{"compound": "Ru2Ir3Zn", "space_group": "No. 123", "method": "PBEsol", "lowest zone-center optical phonon frequency (negative if imaginary) [1/cm]": 76.60}
{"compound": "TiTaMo4", "space_group": "No. 65", "method": "EAM (force field)", "lowest zone-center optical phonon frequency (negative if imaginary) [1/cm]": 119.3}
{"compound": "TiVCrMn", "space_group": "No. 99", "method": "SevenNet-0 (machine-learned potential)", "lowest zone-center optical phonon frequency (negative if imaginary) [1/cm]": 24.51}
{"compound": "LaRuPdSi2", "space_group": "No. 119", "method": "PBEsol", "lowest zone-center optical phonon frequency (negative if imaginary) [1/cm]": 122.4}
{"compound": "Hf2TaSe6", "space_group": "No. 148", "method": "rVV10", "lowest zone-center optical phonon frequency (negative if imaginary) [1/cm]": 54.38}
{"compound": "Pd3As2", "space_group": "No. 72", "method": "PBEsol", "lowest zone-center optical phonon frequency (negative if imaginary) [1/cm]": 56.12}
{"compound": "Y3RhIn2Al3", "space_group": "No. 189", "method": "PET-MAD-S 1.6 (machine-learned potential)", "lowest zone-center optical phonon frequency (negative if imaginary) [1/cm]": 101.6}
{"compound": "CoNi3Cu2", "space_group": "No. 99", "method": "EAM (force field)", "lowest zone-center optical phonon frequency (negative if imaginary) [1/cm]": 100.5}
{"compound": "CaMgLa2", "space_group": "No. 123", "method": "PBEsol", "lowest zone-center optical phonon frequency (negative if imaginary) [1/cm]": 70.95}
{"compound": "BaMgZn2Ga2", "space_group": "No. 164", "method": "SevenNet-0 (machine-learned potential)", "lowest zone-center optical phonon frequency (negative if imaginary) [1/cm]": 48.74}
{"compound": "Sr2CuO2ClBr", "space_group": "No. 107", "method": "PBEsol", "lowest zone-center optical phonon frequency (negative if imaginary) [1/cm]": 80.14}
{"compound": "PdNi4Cu4", "space_group": "No. 139", "method": "EAM (force field)", "lowest zone-center optical phonon frequency (negative if imaginary) [1/cm]": 132.9}
{"compound": "NbV5", "space_group": "No. 164", "method": "PBEsol", "lowest zone-center optical phonon frequency (negative if imaginary) [1/cm]": 141.1}
{"compound": "Nb4NiInC2", "space_group": "No. 187", "method": "MACE-MPA-0 (machine-learned potential)", "lowest zone-center optical phonon frequency (negative if imaginary) [1/cm]": 48.58}
{"compound": "CoNi3", "space_group": "R-3m", "method": "EAM (force field)", "lowest zone-center optical phonon frequency (negative if imaginary) [1/cm]": 99.80}
{"compound": "Na3CrO4", "space_group": "No. 121", "method": "PET-OMat-S (machine-learned potential)", "lowest zone-center optical phonon frequency (negative if imaginary) [1/cm]": 122.0}
{"compound": "Mg5Rh6Si", "space_group": "No. 65", "method": "SevenNet-0 (machine-learned potential)", "lowest zone-center optical phonon frequency (negative if imaginary) [1/cm]": 84.30}
{"compound": "VCo2Si3", "space_group": "No. 160", "method": "PBEsol", "lowest zone-center optical phonon frequency (negative if imaginary) [1/cm]": 169.1}
{"compound": "CoCu3", "space_group": "No. 187", "method": "MACE-MPA-0 (machine-learned potential)", "lowest zone-center optical phonon frequency (negative if imaginary) [1/cm]": 75.20}
{"compound": "Mn3Fe3Ni4", "space_group": "No. 123", "method": "PET-OMat-S (machine-learned potential)", "lowest zone-center optical phonon frequency (negative if imaginary) [1/cm]": 69.89}
{"compound": "Pd4Au3Sn2", "space_group": "C2/m", "method": "PBEsol", "lowest zone-center optical phonon frequency (negative if imaginary) [1/cm]": 42.27}
{"compound": "ZrNb2VN4", "space_group": "No. 44", "method": "MACE-MPA-0 (machine-learned potential)", "lowest zone-center optical phonon frequency (negative if imaginary) [1/cm]": 97.87}
{"compound": "CaAs2", "space_group": "P21/m", "method": "SevenNet-0 (machine-learned potential)", "remark": "doubtful: it relaxed to a cell whose proportions differ from the given one's by over 8%", "lowest zone-center optical phonon frequency (negative if imaginary) [1/cm]": 52.51}
{"compound": "Hf4C2SiGe", "space_group": "P-6m2", "method": "MACE-MPA-0 (machine-learned potential)", "lowest zone-center optical phonon frequency (negative if imaginary) [1/cm]": 60.59}